clean Rh(111), 0.75 nm² cell
functional: rev-vdW-DF2//r²SCAN+rVV10
remark: r2SCAN+rVV10's magnetism here may be an artefact
φ: 5.44 eV

initially bare Ir(111), after adsorbing 7.9 S per nm², 0.76 nm² cell
functional: RPBE//r²SCAN+rVV10
remark: r2SCAN+rVV10 missed its lab check on level shifts
φ: 4.44 eV
work function change upon surface modification: -0.92 eV

an adlayer of atomic Si on Si-terminated NbSi2(10-12), 1.53 nm² cell
functional: rev-vdW-DF2
remark: at best metastable in rev-vdW-DF2
work function at an adsorbate density of 15.6 nm⁻²: 4.73 eV
mean Bader charge per adsorbate at 15.6 per nm²: -0.04 e

CH₃ adlayer on the Al-terminated θ-CuAl₂(001) surface, 1.46 nm² cell
functional: rev-vdW-DF2
remark: at best metastable in rev-vdW-DF2; may be far too high, as forms that rebuild the surface were set aside
work function at an adsorbate density of 10.9 nm⁻²: 4.63 eV
mean Bader charge per adsorbate at 10.9 per nm²: -0.67 e